Calculated properties

Formula, Symmetry, System, Method, Result
Pd3Zn, P63/mmc, "(0001) face, 4.5 Å film", GGA-PBE, average nearest-neighbour interatomic distance 2.680 Å; film thickness measured between the outermost atomic centers 2.259 Å; minimum nearest-neighbour distance 2.680 Å
Ta2BP, R-3m, "(11-20) face, 10.0 Å film", GGA-PBEsol, average nearest-neighbour interatomic distance 2.279 Å; film thickness measured between the outermost atomic centers 8.947 Å; minimum nearest-neighbour distance 2.155 Å
ZnPS3, C2/m, "2D slab, 3 layers", PBE+D3(BJ), average nearest-neighbour interatomic distance 2.142 Å; thickness between the outermost atoms 16.02 Å; average interlayer distance d 6.397 Å
TiReSi, P-62m, "(10-10) face, 13.7 Å film", GGA-PBEsol, average nearest-neighbour interatomic distance 2.480 Å; film thickness measured between the outermost atomic centers 11.94 Å; minimum nearest-neighbour distance 2.385 Å